Calculated properties

r²SCAN+rVV10 with HSE06 band edges predicts that P4_2/nmc ZrO2(101) on top of P-3m1 Ge2Sb2Te5(0001) has a valence offset (film less substrate) of -3.39 eV and a conduction offset (film less substrate) of 1.97 eV. r²SCAN+rVV10 with HSE06 band edges predicts that Fm-3m HfO2(110) on F-43m ScNiBi(110) has a valence offset (film less substrate) of -4.31 eV and a conduction offset (film less substrate) of 0.92 eV. r²SCAN+rVV10 with HSE06 band edges gives F-43m AlSb(111)B on R-3 NiTiO3(0001) a valence offset (film less substrate) of 2.66 eV and a conduction offset (film less substrate) of 0.04 eV. r²SCAN+rVV10 with HSE06 band edges gives P6_3/mmc AgCoO2(10-10) on top of P-4m2 InGaP2(100) [zincblende (110)] a valence offset (film less substrate) of -0.95 eV and a conduction offset (film less substrate) of 0.07 eV. r²SCAN+rVV10 with HSE06 band edges gives Fm-3m LiBr(110) on R-3 ZnPtF6(01-12) a valence offset (film less substrate) of 1.84 eV and a conduction offset (film less substrate) of 3.71 eV. r²SCAN+rVV10 with HSE06 band edges predicts that P63mc ZnO(10-10) on Pnma GdScO3(110) (remark: 4f levels left out) has a valence offset (film less substrate) of 1.08 eV and a conduction offset (film less substrate) of -2.68 eV. r²SCAN+rVV10 with HSE06 band edges gives F-43m TiNiSn(100) on I-42d AgGaS2(101) a valence offset (film less substrate) of 0.84 eV and a conduction offset (film less substrate) of -0.84 eV. r²SCAN+rVV10 with HSE06 band edges predicts that R-3m LiCoO2(0001) on I4/mmm RbAgO(101) has a valence offset (film less substrate) of 0.27 eV and a conduction offset (film less substrate) of 1.65 eV.